Computed values

1. Y3Zr (Pm-3m): SOGGA lowest q = 0 optical phonon frequency ν$_{opt}$ (minus sign if imaginary) 111.8 cm-1